DFT results

compound; symmetry; case; method; DOS within ~0.4 eV of EF [states/eV per atom]
V₆IrGa; Pm-3; neutral antisite vanadium on the iridium sublattice, 32-atom cell; HSEsol; 0.642